Relaxed structures from a DFT study of interstitial O near the interface of amorphous HfO2 on amorphous InGaZn4O7

They can include metastable forms and reference structures, such as a clean host or a free molecule. Learned potentials proposed many of the starting structures, and made any amorphous part.

A periodic cell (Ga11Hf40In11O158Zn44, charge +1, net moment 1 μB), relaxed in r2SCAN:
264
Lattice="11 0 0 0 11 0 0 0 26.5684" pbc="T T T"
O 4.479 8.609 0.128
O 10.947 7.193 0.548
O 2.961 6.507 0.601
O 7.05 8.743 0.57
In 1.511 2.507 0.819
O 9.648 9.571 1.028
Zn 7.594 6.633 1.058
Zn 0.143 10.795 1.094
Zn 5.77 1.706 1.198
O 1.338 4.479 1.414
O 6.152 5.387 1.354
Zn 2.857 8.37 1.388
O 1.862 9.962 1.52
O 5.256 10.782 1.541
In 7.914 10.571 1.707
Zn 4.443 6.052 1.918
Zn 3.366 0.031 2.119
O 10.887 1.572 2.075
Zn 10.198 7.974 2.22
O 2.702 1.839 2.417
O 5.543 2.94 2.603
O 8.928 4.027 2.716
Zn 6.951 4.193 2.728
O 8.514 7.102 2.656
O 7.854 1.247 2.912
O 4.152 7.757 2.862
Ga 9.362 2.289 2.96
Zn 5.314 9.195 2.985
Zn 1.534 5.147 3.171
O 7.053 9.768 3.532
O 3.542 5.359 3.564
Zn 1.089 1.826 3.701
In 3.826 3.195 3.693
O 0.202 6.493 3.65
O 10.304 9.152 3.957
O 4.164 10.594 4.003
In 9.085 5.688 4.105
Zn 6.078 0.522 4.222
O 1.802 3.517 4.4
O 10.152 1.871 4.647
O 7.113 4.881 4.597
Ga 3.618 6.966 4.646
O 2.263 8.378 4.615
Zn 8.302 8.827 4.677
Ga 0.486 7.937 4.769
Zn 10.287 10.929 4.767
O 1.412 0.3 5.083
O 5.074 2.125 5.07
Ga 2.872 10.046 5.161
Zn 6.435 3.392 5.537
O 5.13 7.437 5.606
O 8.331 7.186 5.653
O 10.115 4.971 5.846
Zn 1.12 4.695 5.863
Zn 6.565 6.171 6.057
O 8.957 10.336 6.086
Zn 9.661 3.088 6.182
O 2.492 6.097 6.19
O 6.142 10.884 6.242
Ga 1.262 1.393 6.613
O 0.168 7.905 6.576
Zn 4.758 1.246 6.748
O 7.86 2.432 6.737
Zn 5.463 9.029 6.675
Ga 7.78 0.511 6.921
O 0.588 3.054 6.934
O 5.422 4.566 6.893
O 3.43 9.54 6.881
In 9.522 6.575 7.321
O 2.923 1.154 7.388
Zn 10.346 9.567 7.398
Zn 3.759 5.301 7.495
Zn 2.038 7.678 7.543
O 0.087 0.395 7.641
O 7.703 5.53 7.975
O 6.398 8.371 8.297
In 6.635 3.672 8.43
Ga 2.729 10.495 8.447
O 5.295 2.022 8.474
O 7.745 0.282 8.729
Zn 0.715 3.915 8.733
O 10.752 5.59 8.722
O 9.459 8.407 8.735
O 1.442 9.177 8.738
O 3.505 6.934 8.812
O 2.678 4.179 8.878
Zn 3.376 2.376 9.178
Ga 0.268 0.961 9.404
Zn 4.688 8.383 9.391
Zn 5.784 0.575 9.64
In 6.791 6.484 9.581
O 4.234 10.271 9.59
O 2.071 0.803 9.801
O 10.715 2.632 9.799
In 7.763 9.366 9.771
O 5.39 4.926 10.019
In -0.001 8.984 10.315
Zn 8.315 1.367 10.417
O 7.402 3.132 10.406
In 3.332 5.543 10.445
O 10.136 10.918 10.363
Ga 10.33 5.944 10.452
O 6.093 8.026 10.812
O 8.477 6.149 10.861
O 4.11 2.112 11.016
O 0.606 7.137 11.019
O 6.95 10.998 11.087
Zn 5.602 3.375 11.357
In 3.345 0.004 11.512
O 8.986 8.893 11.482
Zn 8.453 4.295 11.618
O 10.451 4.576 11.71
Zn 10.793 2.645 11.76
O 1.597 9.808 11.886
O 2.319 4.608 12.062
O 3.739 6.927 12.059
Zn 2.09 7.971 12.16
Zn 9.438 10.649 12.246
O 9.108 1.617 12.29
Zn 2.763 2.677 12.381
Zn 8.326 7.415 12.522
Ga 5.199 7.976 12.526
O 4.736 9.761 12.565
Zn 6.403 10.797 12.938
O 1.034 1.827 12.959
Zn 0.586 5.448 13.07
O 5.146 4.025 13.155
O 3.72 0.956 13.438
O 6.569 7.061 13.384
O 8.179 4.118 13.535
Zn 3.487 5.114 13.618
O 1.392 7.128 13.746
Zn 1.045 10.882 13.681
O 6.544 1.63 13.775
Ga 8.275 2.284 13.852
Zn 6.482 5.122 13.929
O 9.553 6.676 13.856
O 10.212 9.984 13.888
Zn 10.745 8.128 14.325
O 7.171 9.611 14.295
O 2.949 3.212 14.389
O 10.927 4.268 14.617
Zn 4.079 10.272 14.579
Hf 4.806 2.247 14.672
O 4.525 8.227 14.71
O 2.176 9.736 14.851
Hf 1.133 2.693 14.981
O 9.306 1.535 15.182
Hf 9.257 5.258 15.294
O 3.092 5.765 15.424
Hf 2.581 7.728 15.383
Hf 8.757 10.319 15.402
Hf 6.511 7.867 15.515
O 0.974 0.862 15.611
O 7.234 5.908 15.578
O 4.758 0.693 16.006
O 5.079 3.776 16.036
O 0.643 7.925 16.137
O 8.467 8.347 16.121
O 8.156 3.767 16.199
O 7.541 0.451 16.58
O 10.261 9.982 16.668
O 1.815 3.311 16.811
Hf 1.311 10.262 16.863
O 5.351 6.569 17
O 5.872 9.1 17.032
Hf 3.353 4.652 17.113
O 9.758 6.005 17.075
O 2.903 8.78 17.144
Hf 8.718 2.091 17.199
Hf 6.564 4.73 17.337
Hf 10.125 7.985 17.483
Hf 5.815 0.066 17.665
O 1.902 0.678 18.114
O 10.212 3.503 18.057
Hf 4.444 7.932 18.168
O 10.098 1.019 18.314
O 7.219 2.861 18.311
O 2.931 6.239 18.328
Hf 0.866 2.293 18.518
O 4.854 4.287 18.49
O 7.646 5.85 18.725
O 0.429 9.281 18.653
O 8.765 8.665 18.932
O 4.654 9.9 18.967
O 7.408 0.25 19.055
O 5.065 1.508 19.218
O 2.255 3.81 19.22
Hf 9.534 5.113 19.158
O 0.149 6.678 19.203
Hf 9.281 10.62 19.588
O 5.555 7.39 19.82
Hf 4.136 3.257 20.076
Hf 1.762 5.679 20.061
Hf 7.604 7.641 20.221
Hf 7.143 1.996 20.284
O 8.574 3.639 20.402
O 0.536 2.011 20.517
Hf 1.06 8.867 20.453
Hf 4.317 0.001 20.569
O 2.653 7.557 20.65
O 2.356 10.367 20.685
O 10.86 4.656 20.776
O 8.901 1.139 20.867
O 8.926 6.397 20.904
O 5.855 3.428 21.104
O 10.789 10.375 21.061
O 3.283 1.718 21.156
O 3.48 4.964 21.231
O 8.288 9.52 21.317
O 6.108 0.539 21.476
Hf 9.931 2.761 21.587
Hf 4.625 7.359 21.668
O 4.713 9.42 21.835
Hf 1.52 0.828 21.891
O 10.89 7.94 22.04
O 6.681 7.909 22.109
O 1.323 5.891 22.335
Hf 10.13 5.89 22.447
Hf 6.618 9.979 22.63
O 7.8 2.512 22.744
O 5.629 5.881 22.724
O 1.581 3.077 22.884
Hf 9.886 9.849 22.895
O 10.758 1.131 23.035
Hf 6.465 4.048 22.962
O 1.343 9.713 23.035
Hf 2.776 4.554 23.129
O 10.186 3.949 23.265
O 8.145 5.449 23.317
O 3.498 7.387 23.348
Hf 1.463 7.669 23.476
O 4.518 3.46 23.597
O 8.225 10.835 23.645
O 2.506 0.821 23.723
O 8.775 8.185 23.776
Hf 7.037 7.019 24.039
O 5.677 0.648 24.351
O 5.883 8.859 24.398
O 10.909 6.734 24.497
Hf 7.72 1.547 24.644
Hf 0.291 2.565 24.553
Hf 3.968 1.878 24.805
O 2.408 5.708 24.804
O 10.669 9.65 24.861
O 7.066 3.581 24.99
Hf 1.748 10.434 25.003
Zn 8.952 4.476 25.081
O 9.436 2.112 25.275
O 5.591 6.15 25.314
O 2.139 8.457 25.283
O 2.223 2.948 25.442
Hf 3.902 7.201 25.41
Hf 9.72 8.073 25.682
O 10.835 4.222 25.776
O 8.329 6.467 25.821
O 3.602 0.045 25.864
O 7.702 9.062 25.982
Hf 5.481 10.24 26.003
O 0.775 0.898 26.069
Zn 5.771 4.382 26.251
O 4.799 2.705 26.415
Hf 1.056 5.692 26.381
O 7.114 0.631 26.558

A periodic cell (Ga11Hf40In11O158Zn44, charge +1, net moment 1 μB), relaxed in r2SCAN:
264
Lattice="11 0 0 0 11 0 0 0 26.5684" pbc="T T T"
O 4.525 8.62 0.137
O 2.99 6.522 0.597
O 10.963 7.193 0.556
O 7.11 8.612 0.687
In 1.521 2.526 0.819
O 9.67 9.551 0.993
Zn 7.648 6.558 1.064
Zn 0.154 10.796 1.067
Zn 5.92 1.709 1.27
O 1.368 4.498 1.421
O 6.165 5.366 1.357
Zn 2.882 8.375 1.384
O 1.884 9.971 1.475
O 5.292 10.79 1.522
In 7.932 10.531 1.661
Zn 4.46 6.045 1.921
O 10.917 1.583 2.041
Zn 3.388 0.057 2.057
Zn 10.206 7.965 2.221
O 2.699 1.839 2.42
O 7.845 1.354 2.595
O 5.517 2.973 2.629
O 8.937 4.068 2.696
Zn 6.952 4.19 2.75
O 8.513 7.117 2.678
Ga 9.37 2.317 2.855
O 4.184 7.756 2.864
Zn 5.34 9.206 2.893
Zn 1.529 5.158 3.182
O 7.053 9.848 3.55
O 3.533 5.366 3.57
Zn 1.073 1.822 3.694
In 3.804 3.195 3.702
O 0.19 6.491 3.658
O 10.295 9.153 3.953
O 4.122 10.561 3.969
In 9.081 5.693 4.117
Zn 5.933 0.421 4.312
O 1.781 3.514 4.401
O 10.083 1.862 4.577
O 7.122 4.862 4.622
Ga 3.62 6.969 4.64
O 2.249 8.364 4.595
Zn 8.283 8.827 4.669
Ga 0.471 7.935 4.774
Zn 10.261 10.932 4.754
O 1.385 0.301 5.079
O 5.043 2.089 5.082
Ga 2.842 10.033 5.148
Zn 6.41 3.366 5.527
O 5.114 7.41 5.638
O 8.317 7.191 5.657
Zn 1.101 4.689 5.87
O 10.098 4.964 5.854
Zn 9.632 3.072 6.137
Zn 6.558 6.15 6.075
O 8.938 10.341 6.083
O 2.469 6.092 6.199
O 6.101 10.858 6.297
Ga 1.246 1.378 6.62
O 0.152 7.907 6.579
O 7.837 2.415 6.729
Zn 5.426 8.998 6.71
Zn 4.736 1.254 6.786
Ga 7.758 0.5 6.931
O 0.551 3.033 6.918
O 5.398 4.533 6.89
O 3.397 9.534 6.871
In 9.504 6.572 7.326
O 2.9 1.147 7.403
Zn 10.317 9.561 7.396
Zn 3.744 5.292 7.492
Zn 2.024 7.666 7.549
O 0.08 0.373 7.65
O 7.674 5.53 7.968
O 6.383 8.356 8.319
In 6.619 3.665 8.432
O 5.28 2.018 8.5
Ga 2.713 10.482 8.454
O 7.736 0.273 8.738
Zn 0.69 3.901 8.719
O 10.733 5.58 8.722
O 9.445 8.4 8.739
O 3.498 6.925 8.819
O 1.439 9.157 8.754
O 2.654 4.168 8.876
Zn 3.353 2.371 9.197
Ga 0.257 0.948 9.411
Zn 4.673 8.371 9.422
In 6.776 6.475 9.593
O 4.223 10.262 9.592
Zn 5.773 0.563 9.654
O 2.059 0.791 9.812
O 10.704 2.62 9.8
In 7.751 9.356 9.784
O 5.375 4.915 10.02
In 10.989 8.971 10.32
Zn 8.306 1.362 10.422
O 7.394 3.127 10.407
In 3.316 5.533 10.445
O 10.126 10.904 10.368
Ga 10.321 5.932 10.456
O 6.084 8.016 10.832
O 8.468 6.138 10.863
O 4.1 2.104 11.026
O 0.598 7.124 11.024
O 6.944 10.991 11.096
Zn 5.594 3.369 11.36
O 8.98 8.881 11.489
In 3.335 10.996 11.521
Zn 8.445 4.285 11.624
O 10.444 4.565 11.712
Zn 10.788 2.636 11.763
O 1.589 9.798 11.893
O 2.31 4.6 12.065
O 3.733 6.916 12.066
Zn 2.084 7.962 12.165
O 9.103 1.61 12.293
Zn 9.432 10.64 12.25
Zn 2.756 2.671 12.389
Zn 8.32 7.404 12.529
Ga 5.189 7.968 12.551
O 4.73 9.757 12.568
Zn 6.397 10.791 12.947
O 1.029 1.82 12.963
Zn 0.58 5.444 13.072
O 5.144 4.019 13.157
O 3.716 0.95 13.446
O 6.566 7.049 13.395
O 8.178 4.11 13.541
Zn 3.485 5.113 13.615
Zn 1.043 10.874 13.688
O 6.543 1.625 13.779
O 1.391 7.121 13.754
Ga 8.276 2.277 13.86
Zn 6.481 5.11 13.941
O 9.555 6.667 13.858
O 10.211 9.977 13.891
Zn 10.744 8.121 14.331
O 7.173 9.603 14.296
O 2.947 3.209 14.392
O 10.928 4.262 14.62
Zn 4.077 10.269 14.586
Hf 4.805 2.243 14.674
O 4.526 8.22 14.706
O 2.178 9.729 14.855
Hf 1.132 2.688 14.985
O 9.315 1.531 15.185
Hf 9.261 5.252 15.301
O 3.098 5.761 15.424
Hf 2.582 7.722 15.391
Hf 8.758 10.313 15.404
Hf 6.514 7.859 15.522
O 0.979 0.854 15.613
O 7.241 5.9 15.586
O 4.76 0.69 16.009
O 5.085 3.773 16.036
O 0.646 7.922 16.144
O 8.471 8.341 16.123
O 8.165 3.76 16.203
O 7.541 0.453 16.572
O 10.263 9.978 16.669
O 1.819 3.306 16.813
Hf 1.315 10.261 16.869
O 5.359 6.572 17.002
O 5.875 9.101 17.03
Hf 3.359 4.644 17.111
O 9.767 6.002 17.081
Hf 8.724 2.084 17.206
O 2.907 8.778 17.15
Hf 6.574 4.727 17.345
Hf 10.127 7.985 17.488
Hf 5.822 0.067 17.665
O 1.912 0.678 18.116
O 10.222 3.5 18.062
Hf 4.45 7.931 18.175
O 10.114 1.016 18.312
O 7.229 2.865 18.317
O 2.939 6.236 18.321
Hf 0.876 2.292 18.525
O 4.861 4.287 18.489
O 7.655 5.846 18.729
O 0.423 9.29 18.661
O 8.766 8.667 18.931
O 7.429 0.261 19.044
O 4.665 9.9 18.967
O 5.072 1.508 19.214
O 2.266 3.81 19.22
Hf 9.544 5.112 19.162
O 0.163 6.687 19.209
Hf 9.298 10.618 19.588
O 5.57 7.391 19.823
Hf 4.147 3.256 20.076
Hf 1.779 5.682 20.058
Hf 7.617 7.644 20.231
Hf 7.16 1.999 20.289
O 8.59 3.643 20.405
O 0.55 2.013 20.526
Hf 1.069 8.861 20.455
Hf 4.326 0.003 20.565
O 2.671 7.561 20.634
O 2.365 10.365 20.681
O 10.875 4.658 20.781
O 8.92 1.14 20.863
O 8.947 6.402 20.899
O 5.865 3.432 21.101
O 10.802 10.375 21.067
O 3.292 1.718 21.158
O 3.495 4.972 21.225
O 8.301 9.519 21.317
O 6.124 0.535 21.459
Hf 9.941 2.762 21.595
Hf 4.641 7.361 21.673
O 4.725 9.423 21.829
Hf 1.534 0.821 21.893
O 6.696 7.908 22.119
O 10.895 7.949 22.056
O 1.338 5.906 22.337
Hf 10.148 5.889 22.444
Hf 6.624 9.986 22.625
O 7.812 2.509 22.722
O 5.626 5.886 22.743
O 1.601 3.103 22.905
Hf 9.901 9.851 22.9
O 10.773 1.134 23.037
Hf 6.487 4.058 22.956
O 1.365 9.721 23.036
Hf 2.804 4.577 23.129
O 10.194 3.958 23.273
O 8.15 5.465 23.295
O 3.502 7.395 23.342
Hf 1.471 7.678 23.491
O 4.537 3.472 23.603
O 8.239 10.834 23.64
O 2.517 0.837 23.727
O 8.777 8.196 23.804
Hf 7.06 7.017 24.062
O 5.678 0.633 24.299
O 5.844 8.853 24.379
O 10.925 6.737 24.514
Hf 7.733 1.546 24.634
Hf 0.328 2.562 24.555
Hf 3.992 1.896 24.814
O 2.437 5.72 24.807
O 10.693 9.631 24.861
O 7.084 3.583 24.967
Hf 1.767 10.443 25.003
Zn 8.99 4.462 25.085
O 9.445 2.141 25.258
O 5.618 6.153 25.337
O 2.171 8.467 25.289
Hf 3.938 7.222 25.405
O 2.276 2.948 25.465
Hf 9.718 8.07 25.695
O 10.896 4.205 25.785
O 8.389 6.392 25.823
O 3.612 0.058 25.864
O 0.78 0.911 26.048
O 7.579 8.9 26.001
Hf 5.488 10.263 25.965
Zn 5.8 4.362 26.252
O 4.913 2.635 26.419
Hf 1.086 5.706 26.384
O 7.145 0.546 26.474

A periodic cell (Ga11Hf40In11O158Zn44), relaxed in r2SCAN:
264
Lattice="11 0 0 0 11 0 0 0 26.5684" pbc="T T T"
O 4.291 8.649 0.075
O 7.218 1.617 0.157
O 10.959 7.077 0.535
O 2.932 6.456 0.609
In 1.682 2.484 0.808
O 9.74 9.431 0.891
O 6.675 8.89 0.954
Zn 7.323 7.044 1.118
Zn 0.118 10.815 1.054
Zn 5.535 1.876 1.264
O 1.326 4.433 1.424
O 6.157 5.483 1.353
Zn 2.76 8.323 1.422
O 1.826 9.956 1.497
O 5.22 10.985 1.493
In 7.986 10.27 1.765
Zn 4.401 6.013 1.927
O 0.087 1.606 2.015
Zn 3.337 10.981 2.143
Zn 10.197 7.86 2.183
O 2.826 1.85 2.437
Zn 5.435 9.075 2.602
O 5.621 3.023 2.741
O 8.958 4.012 2.661
Zn 7.003 4.307 2.667
Ga 9.555 2.327 2.843
O 8.444 7.166 2.763
O 4.121 7.746 2.835
O 8.542 0.81 2.963
Zn 1.506 5.109 3.188
O 3.514 5.355 3.579
O 0.162 6.484 3.633
Zn 1.168 1.746 3.732
O 6.933 9.77 3.666
In 3.85 3.204 3.771
O 10.204 9.139 3.904
O 4.082 10.447 3.943
In 9.103 5.641 4.12
Zn 9.719 0.026 4.45
Zn 5.812 0.213 4.425
O 1.819 3.5 4.419
Zn 8.208 8.592 4.489
O 10.243 1.957 4.613
O 7.152 4.819 4.603
Ga 3.597 6.976 4.622
O 2.201 8.329 4.595
Ga 0.402 7.975 4.744
O 1.484 0.303 5.079
O 5.047 2.011 5.1
Ga 2.821 9.99 5.157
Zn 6.437 3.298 5.464
O 5.094 7.358 5.64
O 8.301 7.117 5.681
Zn 1.125 4.645 5.895
O 10.126 4.949 5.866
Zn 6.549 6.092 6.056
O 8.875 10.388 6.076
Zn 9.656 3.053 6.155
O 2.461 6.076 6.218
O 6.025 10.822 6.415
Ga 1.208 1.321 6.598
O 0.121 7.922 6.559
O 7.83 2.404 6.733
Zn 5.407 8.937 6.717
Zn 4.688 1.26 6.824
O 5.401 4.493 6.854
O 3.364 9.471 6.885
Ga 7.705 0.491 6.955
O 0.568 2.997 6.957
In 9.515 6.555 7.329
Zn 10.221 9.577 7.291
O 2.869 1.123 7.446
Zn 3.762 5.285 7.482
Zn 2.037 7.673 7.51
O 0.11 0.303 7.682
O 7.685 5.494 7.983
O 6.384 8.32 8.329
In 6.629 3.643 8.409
O 5.273 2.021 8.525
Ga 2.7 10.458 8.466
Zn 0.698 3.884 8.731
O 10.736 5.567 8.735
O 9.432 8.408 8.715
O 7.726 0.269 8.763
O 3.529 6.897 8.815
O 1.501 9.086 8.816
O 2.66 4.155 8.885
Zn 3.331 2.348 9.205
Ga 0.258 0.928 9.418
Zn 4.665 8.363 9.426
In 6.768 6.458 9.584
O 4.225 10.253 9.599
Zn 5.767 0.552 9.66
O 2.052 0.768 9.85
O 10.699 2.601 9.805
In 7.738 9.343 9.785
O 5.379 4.898 10.021
In 10.97 8.95 10.271
Zn 8.302 1.346 10.434
O 7.393 3.11 10.407
In 3.326 5.523 10.438
O 10.126 10.889 10.382
Ga 10.311 5.916 10.464
O 6.079 7.999 10.836
O 8.458 6.124 10.866
O 4.093 2.095 11.038
O 0.561 7.122 11.054
O 6.936 10.979 11.11
Zn 5.593 3.356 11.35
O 8.967 8.866 11.482
In 3.331 10.984 11.53
Zn 8.437 4.268 11.618
O 10.437 4.549 11.718
Zn 10.781 2.619 11.762
O 1.589 9.794 11.919
O 2.304 4.602 12.059
O 3.727 6.906 12.075
Zn 2.071 7.955 12.156
Zn 9.438 10.617 12.249
O 9.101 1.593 12.303
Zn 2.752 2.672 12.379
Zn 8.314 7.391 12.522
Ga 5.187 7.96 12.545
O 4.728 9.746 12.576
O 1.031 1.813 12.96
Zn 6.394 10.785 12.954
Zn 0.586 5.44 13.06
O 5.146 4.016 13.152
O 6.562 7.048 13.401
O 3.72 0.938 13.463
O 8.175 4.103 13.539
Zn 3.486 5.116 13.607
Zn 1.047 10.86 13.68
O 6.541 1.621 13.788
O 1.398 7.114 13.758
Ga 8.273 2.27 13.861
Zn 6.478 5.106 13.941
O 9.552 6.663 13.854
O 10.211 9.966 13.896
Zn 10.749 8.111 14.326
O 7.173 9.605 14.307
O 2.949 3.21 14.372
O 10.93 4.256 14.611
Zn 4.083 10.266 14.595
Hf 4.803 2.244 14.675
O 4.53 8.222 14.719
O 2.183 9.729 14.866
Hf 1.135 2.683 14.968
O 9.31 1.526 15.189
Hf 9.261 5.243 15.287
O 3.104 5.759 15.427
Hf 2.59 7.719 15.393
Hf 8.764 10.309 15.409
Hf 6.52 7.86 15.524
O 0.972 0.856 15.61
O 7.243 5.898 15.583
O 4.766 0.7 16.024
O 5.082 3.777 16.037
O 0.654 7.923 16.141
O 8.476 8.337 16.123
O 8.161 3.755 16.197
O 7.551 0.445 16.587
O 10.267 9.974 16.675
O 1.835 3.306 16.79
Hf 1.321 10.255 16.86
O 5.37 6.578 17.007
O 5.882 9.107 17.032
Hf 3.365 4.652 17.121
O 9.771 5.998 17.059
Hf 8.725 2.087 17.21
O 2.921 8.78 17.153
Hf 6.583 4.729 17.345
Hf 10.14 7.977 17.489
Hf 5.831 0.074 17.674
O 10.231 3.501 18.034
O 1.931 0.676 18.095
Hf 4.466 7.94 18.177
O 10.123 1.019 18.305
O 7.236 2.875 18.323
O 2.951 6.252 18.329
Hf 0.893 2.29 18.487
O 4.874 4.297 18.487
O 0.452 9.277 18.648
O 7.669 5.853 18.72
O 8.78 8.668 18.927
O 4.695 9.902 18.988
O 7.434 0.279 19.063
Hf 9.562 5.114 19.139
O 5.09 1.512 19.224
O 2.285 3.819 19.184
O 0.157 6.678 19.174
Hf 9.301 10.625 19.585
O 5.581 7.402 19.834
Hf 4.157 3.264 20.07
Hf 1.776 5.68 20.058
Hf 7.63 7.649 20.236
Hf 7.175 2.018 20.318
O 8.62 3.643 20.384
O 0.593 2.005 20.482
Hf 1.096 8.893 20.451
Hf 4.367 0.017 20.586
O 10.909 4.659 20.731
O 2.675 7.563 20.667
O 2.402 10.387 20.66
O 8.938 1.151 20.873
O 8.936 6.385 20.915
O 10.825 10.396 21.04
O 5.874 3.469 21.084
O 3.328 1.728 21.169
O 3.474 4.939 21.228
O 8.31 9.527 21.286
O 6.139 0.569 21.515
Hf 10.003 2.774 21.544
Hf 4.652 7.397 21.687
Hf 1.568 0.835 21.884
O 4.754 9.447 21.866
O 10.921 7.967 22.013
O 6.716 7.924 22.128
O 1.345 5.893 22.316
Hf 10.151 5.914 22.457
Hf 6.689 9.971 22.633
O 7.782 2.58 22.725
O 5.629 5.918 22.723
O 1.56 3.068 22.825
Hf 9.91 9.931 22.895
O 10.79 1.127 22.996
Hf 6.436 4.11 22.959
O 1.435 9.734 23.004
Hf 2.767 4.524 23.119
O 10.21 3.963 23.199
O 8.209 5.534 23.427
O 3.535 7.461 23.375
Hf 1.492 7.688 23.435
O 4.518 3.458 23.579
O 8.248 10.93 23.561
O 2.513 0.889 23.74
O 8.804 8.325 23.801
Hf 7.083 7.124 24.13
O 10.903 6.752 24.435
O 5.699 0.746 24.524
Hf 0.345 2.526 24.529
O 6.096 8.986 24.478
Hf 7.691 1.601 24.616
O 2.393 5.713 24.764
O 10.702 9.758 24.815
Hf 4 1.895 24.861
Zn 8.996 4.257 24.912
O 7.026 3.669 24.953
Hf 1.785 10.443 24.997
O 9.455 2.165 25.156
O 5.574 6.228 25.318
O 2.036 8.427 25.279
O 2.212 3.03 25.405
Hf 3.834 7.173 25.431
O 10.816 4.215 25.708
Hf 9.848 8.112 25.656
O 3.576 0.088 25.884
O 8.184 7.001 25.924
O 0.799 0.928 26.027
Hf 5.478 10.168 26.113
Zn 5.787 4.47 26.252
O 7.485 0.191 26.42
Hf 1.062 5.604 26.373
O 4.624 2.915 26.475
